Simulation summary

unsupported (011) nanosheet comprising 4 cationic layers of orthorhombic Pca21-Hf0.5Zr0.5O2, polarization along the c axis, alternating Hf/Zr layers, per 37 Å² surface cell: 3 adsorbed H2O per side, 1 H⁺ moved from the positive to the negative side | PBEsol on r²SCAN+rVV10 geometries (remark: not checked against measurements) | specific surface energy (mean of both faces, relative to the crystal and free H2O at 0 K): -0.27 J m⁻² | energy with respect to the bulk monoclinic (P21/c) phase and isolated H2O at 0 K: -103.6 meV per cation
a free-standing (100) film of 6 cation layers cut from antipolar orthorhombic (Pbca) HfO2, indexed on a 10.0 × 5.2 × 5.0 Å cell, at -1.5% biaxial strain, bare | one-shot HSE06 on r²SCAN+rVV10 orbitals and geometries (remark: not checked against measurements; it may have no barrier to the lower form; only metastable) | specific surface energy (mean of both faces, relative to the equally strained crystal): 2.03 J m⁻² | energy difference ΔE relative to the undeformed monoclinic (P21/c) bulk crystal: 617.6 meV per cation